{"compound": "Si2H6 adsorbed on Si-terminated C54-TiSi2(111) precovered with 3.9 (Cp) per nm²", "system": "surface cell area 1.82 nm²", "method": "rev-vdW-DF2", "remark": "the layer has a lower arrangement that the search missed", "longest intra-adsorbate Si-H bond length [angstrom]": 1.50, "Si–Si bond length in the adsorbate [angstrom]": 2.35}